Within r2SCAN+rVV10, antipolar orthorhombic Pbca HfO2 with a gadolinium cation fraction of 6.25% and a compensating oxygen-vacancy concentration of 1.56% of O sites (coherent with the (111) plane of the polar phase at -1% biaxial strain, in its own most stable orientation, one SQS supercell (Hf30Gd2O63)) is found to have a Bader charge of Gd (average) of 2.21 e, a Bader charge of Hf (average) of 2.72 e and a Bader charge of O (average) of -1.37 e.